Calculated properties

- monoclinic Sc6HfZr5 (space group C2/m): r2SCAN bandgap calculated with spin–orbit coupling (SOC) 0.00 eV
- trigonal AgSbF6 (space group P-31c): r²SCAN shifted to the HSE06 gap optical absorption edge at 1 μm⁻¹ (direct transitions only) 4.12 eV, theoretical offset of the absorption onset above the band gap 0.33 eV, optical absorption edge at 10 μm⁻¹ (direct transitions only) 5.24 eV, absorption coefficient at 589 nm from direct transitions 0.00 per μm, ideal solar cell efficiency for a 0.5 μm thick absorber with direct absorption only 0.0 %
- orthorhombic CaLaO(BO3) (space group Pnma): r2SCAN electron effective mass along the b axis 0.45 m_e, c-axis electron effective mass 0.76 m_e, electron effective mass along a 0.91 m_e
- cubic Ra2PmRuO6 (space group Fm-3m): r²SCAN shifted to the HSE06 gap (remark: 4f levels left out) RI (long-wavelength limit) 2.27, ion-clamped dielectric constant 5.14, n(589 nm) 2.41, optical absorption edge at 1 μm⁻¹ (direct transitions only) 2.88 eV, theoretical offset of the absorption onset above the band gap 0.61 eV, optical absorption edge at 10 μm⁻¹ (direct transitions only) 2.99 eV
- orthorhombic Ca5SiO4(AsO4)2 (space group P2_12_12_1): r2SCAN electron effective mass along the b axis 0.51 m_e, c-axis electron effective mass 0.55 m_e, electron effective mass along a 0.56 m_e
- tetragonal YThPd6 (space group P4/mmm): r2SCAN plasma frequency ω_p 4.00 eV, RMS Fermi velocity 8.77 ×10⁵ m/s, λ × ρ_0 27.9 ×10⁻¹⁶ Ω m², lowest Drude plasma frequency 3.54 eV, maximum Drude plasma frequency 4.20 eV, product of bulk resistivity and mean free path (ρ_0λ) along the optimal axis 24.5 ×10⁻¹⁶ Ω m²
- Rb2TiBr5 (space group Pmmm): r²SCAN+U+rVV10 effective mass of electrons 11.00 m_e
- orthorhombic Ca2CdSbP (space group Cmc2_1), 121Sb Mössbauer effect: r²SCAN+rVV10 δ_IS (Sb, rel. to InSb) 1.13 mm/s, nuclear quadrupole coupling constant of antimony 6.83 mm/s, zz component of the Sb electric-field-gradient tensor in its principal axis system -15.6 ×10²¹ V/m², Sb quadrupolar asymmetry parameter η_Q 0.47